Within ωB97M-V//ωB97X-D3(BJ), the gas-phase dissociative ionization e⁻ + Ru(EtCp)Et(CO) → Ru(EtCp)(CO)⁺ + C2H5 + 2 e⁻ (remark: not checked against measurements) is found to have a thermodynamic threshold (T = 0 K) of 9.15 eV.
Within r2SCAN+rVV10//rev-vdW-DF2, SiCl3N(C(CH3)(NCH3))(CH3) adsorbed on Si-terminated IrSi(011) (axes b < a < c) (remark: the same calculation in rev-vdW-DF2 missed its lab check; a lower, chelated state may have been missed) is found to have an Ead (negative = bound) of -1.71 eV and an E_form relative to CH₄, NH₃, SiH₄, HCl and H₂ gases of 0.23 eV.
Within transition-state theory on r2SCAN+rVV10, the reaction N-H* + Ru(EtCp)2 → N-Ru(EtCp)* + EtCpH (Ru(EtCp)2 = bis(ethylcyclopentadienyl)ruthenium) at a full inhibitor layer of dichlorodimethylsilane (bound by SiMe2Cl2 + H* → SiC2H6Cl* + HCl; 2.6 per nm²) on amorphous Si3N4 with 4.3 NH2 and 4.3 NH per nm² (1.16 nm² cell, gas at 10 Pa) (remark: not checked against measurements; a higher saddle may lie on the way; an unconfirmed saddle; its edge-sharing tetrahedra may be unusually reactive; one patch of a glass that a learned potential made; the separated products may be too high; the slab has a lower form; with estimated vibrations) is found to have a log10(net TOF / s⁻¹) at 150 °C, without competing reactions of -41.3, a log10(net TOF / s⁻¹) at 250 °C, without competing reactions of -33.7 and a log10(net TOF / s⁻¹) at 350 °C, without competing reactions of -28.5.
Within scalar-relativistic LDA, a pair of neutral F and Lu atoms in vacuum (lowest electronic state found, relative to the separate atoms) (remark: not checked against measurements) is found to have an energy relative to the separated atoms at R = 0.2 Å of 10038.0 eV, an energy relative to the separated atoms at R = 0.25 Å of 6127.5 eV, an energy relative to the separated atoms at R = 0.3 Å of 3965.6 eV, an energy relative to the separated atoms at R = 0.35 Å of 2636.9 eV, an energy relative to the separated atoms at R = 0.4 Å of 1805.6 eV and an energy relative to the separated atoms at R = 0.45 Å of 1275.1 eV.
Within B2GP-PLYP-D3(BJ)//ωB97X-D3(BJ), gas-phase SiF₃(NCO) fragmentation yielding SiF₃ and NCO (remark: not checked against measurements) is found to have a bond dissociation energy (BDE) at 0 K of 5.55 eV.
Within DD-r2SCAN, an indium monovacancy (VIn) in IGZO (space group P2/m) (with its cations ordered, on the In site with 6 O neighbours at a mean 2.19 Å, net spin 1 μB at charge -2 and 0 μB at charge -3) is found to have a mass-weighted displacement ΔQ between charge states -2 and -3 of 3.06 amu^½ Å and a largest shift in atomic position between the relaxed -2 and -3 charge states of 0.19 angstrom.
Within r2SCAN+rVV10, one Kr atom in BPSG oxide with atomic ratios B/Si = 3/14 and P/Si = 2/14 (simulation cell Si₂₈B₆P₄O₇₅) (at one cell's bottleneck, in a ring of 7 Si, 1 B, 3 P and 11 O atoms, centred 2.3 Å from the nearest atom of the undisturbed glass, closest contact Kr to O 2.76 Å) (remark: not checked against measurements; the glass is a bond-switching model) is found to have an ETS − E_gas for permeation (TS: highest point of the easiest path through the glass, gas: free-gas reference state) of 1.03 eV, an activation energy for diffusion, from the most stable site to the top of the easiest path through the glass of 1.28 eV and a zero-point contribution to the permeation barrier of 0.02 eV.
SiH₂Cl_ad on the Si termination of tetragonal MoSi₂(112) already bearing O adatoms at an areal density of 12.1 nm⁻² (1.24 nm² cell) was studied in optB88-vdW//rev-vdW-DF2 (remark: the same calculation in rev-vdW-DF2 missed its lab check on clean surfaces; the surface itself rearranges; an adsorbed state may be short-lived; the layer has a lower arrangement that the search missed; may include a further rebuilding of the surface), where its E_ads − E_ads(clean surface), positive if weaker equals 0.46 eV.
tricarbonyl(1,3-cyclohexadiene)ruthenium adsorbed on hydroxylated monoclinic ZrO2(-111), with 4.5 bridging OH per nm² (coverage 0.75 per nm², intact) was studied in rev-vdW-DF2//r2SCAN+rVV10 (remark: not checked against measurements), where its energy of adsorption, negative when adsorption is favorable equals -0.63 eV.
Within optB88-vdW//rev-vdW-DF2, c-C(CHCH₃)CHCHCHCH/Mo(110) (remark: the same calculation in rev-vdW-DF2 missed its lab check) is found to have an Ead (negative = bound) of -3.50 eV and an E_f (vs. CH₄(g), H₂(g)) of 4.72 eV.
Within HSE06 + one-dimensional multiphonon theory, Cr on Ga's site in zinc-blende GaAs (space group F-43m) (net spin 3 μB at charge 0 and 4 μB at charge -1) (remark: from an extrapolated curve; other routes probably dominate; such values missed their lab check badly, and real capture can be far faster) is found to have a direct nonradiative multiphonon hole capture cross section at room temperature, initial charge state -1 of 7.6e-19 cm², a direct nonradiative multiphonon hole capture cross section at T = 150 K, initial charge state -1 of 3.4e-21 cm², a direct nonradiative multiphonon hole capture cross section at T = 450 K, initial charge state -1 of 1.4e-17 cm², a nonradiative hole capture coefficient at room temperature, direct multiphonon emission, for a centre initially in charge state -1 of 1.2e-11 cm³/s and a thermal activation energy of σp near 300 K, hole capture by the defect in charge state -1 of 0.20 eV.
Within PBE0-D3(BJ), the gas-phase reaction VF → V + F is found to have a length of the V-F bond to the dissociating ligand before dissociation of 1.775 angstrom, a Σ(Wiberg-Mayer bond orders) to the leaving ligand of 0.76, a compliance-based force constant of the bond that breaks of 377 N/m, a total Bader charge of the departing ligand in the reactant complex of -0.73 e and a bond snapping energy (electronic, unrelaxed fragments) of 579 kJ mol⁻¹.
Within rev-vdW-DF2, the surface reaction CH₃CH₂C(O)CHCHCHCH_ads → CH₃CH₂C(O)CHCHCHC_ads + H_ads on single-crystal Ru(0001) is found to have a TS C···H distance (bond cleavage) of 1.55 angstrom, a ν_imag of the transition state (magnitude, slab frozen) of 778 cm-1, a net QTAIM charge on the adsorbate in the transition state of -1.00 e and a ΔZPE‡ (forward) of -0.08 eV.
Within r2SCAN with semicore states, an In atom (bonded to 5 O at 2.04 to 2.21 Å) in amorphous 3:1:2 indium-gallium-zinc oxide (defect-free, quenched sample 6) (remark: such values missed their lab check, which had only other elements; a learned potential made the glass) is found to have a ¹¹⁵In C_Q of -363 MHz.
The band of the rock of CH3 bonded to Si (the highest in wavenumber of 3 such; 3 modes per cell) at the reacting site after the step N-H* + SiMe3(NMe2) → N-SiMe3* + HNMe2 on Si(100)-(2×1), with one NH2 and one H on each dimer, and every NH2 on the same side of the row (1.2 nm² cell) was studied in rev-vdW-DF2 (remark: the product may have lower forms), where its intensity-weighted harmonic frequency ΣI_iω_i/ΣI_i equals 830 cm-1.
Within B2GP-PLYP-D3(BJ)//ωB97X-D3(BJ), gaseous InMe(OEt) (name: ethoxo(methyl)indium) (remark: not checked against measurements) is found to have an ionisation energy (vertical) of 7.35 eV, an adiabatic ionization energy of 6.38 eV, an EA (vertical) of 1.32 eV, an adiabatic electron affinity Eea of 1.74 eV and an anion VDE of 2.05 eV.
Within PBEsol ΔSCF on r2SCAN+rVV10 geometries, a surface Hf atom (bonded to 6 O, and to S of the adsorbate; 2.0 Å below the adsorbate-free surface's top heavy atom; one of 2 alike) beside the adsorbed product of the step OH* + EtSH → SEt* + H2O on hydroxylated (1̄11) surface of monoclinic HfO₂ with 2.3 terminal and 2.3 bridging OH groups per nm² (coverage 0.76 per nm²) (remark: its lab check passed, but had no case like this; the product may have lower forms; less sure for a transition metal in a compound) is found to have a XPS chemical shift of Hf 4f7/2 from the substrate component of -0.03 eV.
Hafnium substituting for yttrium (HfY) in YAG (YAG) was studied in DFT-HSE06 (remark: this method missed its lab check on levels), where its PL FWHM (300 K, hole capture, initial charge 0) equals 0.67 eV.
Within DFT-r2SCAN, O interstitial in an amorphous In-Zn mixed oxide (In:Zn = 5:1 by moles of metal) (at a site where it rests at charge 0 as a peroxide ion, with O bonded to In at 2.24 Å, In at 2.26 Å, In at 2.48 Å, and O bonded to Zn at 1.99 Å, In at 2.16 Å, In at 2.47 Å) (remark: a learned potential made the glass; not checked against measurements, and a related check on crystals missed; a single hole may be bound too weakly; one site in one model; a lower form of another sort isn't counted) is found to have a (0/1-) CTL below the CBM of 0.39 eV, a (1-/2-) CTL below the CBM of 0.55 eV, a (0/1-) CTL above the VBM of 0.48 eV and a (1-/2-) CTL above the VBM of 0.32 eV.
the appearance of Br⁺ from gaseous MoCl₂Br₂ under electron impact (co-products: MoCl₂Br + 2 e⁻) was studied in PBE0-D3(BJ)//ωB97X-D3(BJ) (remark: not checked against measurements), where its thermodynamic threshold (T = 0 K) equals 14.61 eV.
Within RPBE//rev-vdW-DF2, the surface reaction WF₅_ads → WF₄_ads + F_ads on single-crystal W(110) (remark: the saddle is mainly another motion than the bond's breaking) is found to have an ETS − EIS, with the adsorbed reactant as initial state of 0.35 eV.
wz-AlN:Mg,Ge with 4.17% Mg and 4.17% Ge as percentages of all cation sites (stress-free, one quasi-random Al44Mg2Ge2N48 cell, single domain) was studied in DFT-HSE06 (remark: not checked against measurements), where its piezoelectric modulus e33 equals 1.50 C/m2, its piezoelectric modulus e31 equals -0.59 C/m2, its piezoelectric modulus e15 equals -0.33 C/m2 and its effective piezoelectric stress coefficient e31,f of a clamped film equals -1.03 C/m2.
Within transition-state theory on rev-vdW-DF2//r2SCAN+rVV10 (no better than guessing on published processes), the initial uptake of MoCl5 after the inhibitor C6H6 (100 Pa; a full layer wherever it stays) on bare Mo(110) versus amorphous Si3N4 with 4.3 NH2 and 4.3 NH per nm² (precursor at 10 Pa) (remark: this method missed its lab check on sticking probabilities; first steps on ideal surfaces, not a film's selectivity; one patch of a glass that a learned potential made; the limits are for a further step that takes 1 s or no time; the slab has a lower form; this approach missed its lab check on selectivity; uptake on Mo(110) may be too high; uptake on Si3N4 may be too high) is found to have a lower limit of log10 r_uptake(Mo(110)) − log10 r_uptake(Si₃N₄) at 550 °C of 0.2 and an upper estimate of log10 of the uptake rate on Mo(110) relative to Si₃N₄ at 550 °C of 1.2.
wurtzite Al₀.₇₅Sc₀.₂₅N alloyed with Ti at 8.33% of the metal sites and C at 8.33% of the non-metal sites (stress-free, one quasi-random Al32Sc12Ti4C4N44 cell) was studied in DFT (LDA), where its ε⊥(0) relative to c at fixed strain equals 10.55 and its static relative permittivity εr along c at constant strain equals 15.63.
a pair of neutral S and Kr atoms in vacuum (lowest electronic state found, classical scattering by the repulsive part of the potential, by centre-of-mass energy) was studied in scalar-relativistic LDA (remark: not checked against measurements), where its momentum-transport cross section for collisions at 100 eV equals 3.92 Å², its momentum-transport cross section for collisions at 300 eV equals 2.30 Å², its momentum-transport cross section for collisions at 1000 eV equals 1.10 Å² and its momentum-transport cross section for collisions at 3000 eV equals 0.522 Å².
the gas-phase dissociative ionization e⁻ + LaCl2(SMe) → LaCl2 + SMe⁺ + 2 e⁻ was studied in ωB97M-V//ωB97X-D3(BJ) (remark: not checked against measurements), where its thermodynamic threshold (T = 0 K) equals 12.99 eV.
Within DFT-r2SCAN, 1/2[11̄0](111) slip in gallium antimonide (space group F4̄3m) (in the shuffle set) is found to have a modulus of the Burgers vector for this slip of 4.336 angstrom.
W on In's site in bixbyite In2O3 (space group Ia-3) (C2-symmetric In site, charge +3, no free-carrier scattering, 1e20 defects/cm³) was studied in r2SCAN + T-matrix and Boltzmann transport (remark: this method missed its lab check on dopants that give free carriers; the defect's scattering is probably a little low), where its lattice thermal conductivity at room temperature with defect scattering from force-constant changes only equals 11.1 W/m·K.
Within r2SCAN+rVV10, the reaction NH3(g) → NH2* + H* (dissociative adsorption; NH2 goes to the Ga adatom and H to the N rest atom) at an adatom and the nearest rest atom (bare Ga and bare N) on clean (2×2)-reconstructed GaN(0001̄) with gallium adatoms (1.05 nm² cell) is found to have a d(N–Ga) at the TS (bond formed) of 2.02 angstrom, a d(H–N) at the TS (bond formed) of 1.44 angstrom, a R(N-H) in the transition-state geometry, bond broken of 1.27 angstrom and a lower-bound estimate of the transition structure's imaginary frequency of 1187 cm-1.
Within LAK on r2SCAN geometries, a Zn atom (bonded to 4 O at 1.92 to 2.00 Å) in amorphous 2:1:1 indium-gallium-zinc oxide (defect-free, quenched sample 1) (remark: such values missed their lab check; a learned potential made the glass) is found to have a QCC C_Q for Zn-67 of -13.8 MHz.
Complex of one Rh atom on an Si site and one Si vacancy in Rh₂Si (space group Pnma) was studied in RPBE + transition-state theory with r2SCAN vibrations (remark: the same calculation in r2SCAN missed its lab check on diffusion in compounds; a lower path may exist), where its log10 of the defect diffusion coefficient along the b axis in cm²/s at 300 °C equals -22.4.
the surface reaction CH₃NC_ads → CH₂NC_ads + H_ads on IrAl(110), Al/Ir termination was studied in harmonic transition-state theory on r2SCAN+rVV10//rev-vdW-DF2 (remark: the same calculation in rev-vdW-DF2 missed its lab check on barriers), where its log10 of the rate constant of the forward reaction in s⁻¹ at 200 °C equals 0.0, its log10 of the rate constant of the forward reaction in s⁻¹ at 300 °C equals 2.0, its log10 of the rate constant of the forward reaction in s⁻¹ at 400 °C equals 3.4 and its log10 of the reverse reaction rate per site in s⁻¹ at unit coverages and 300 °C equals 4.5.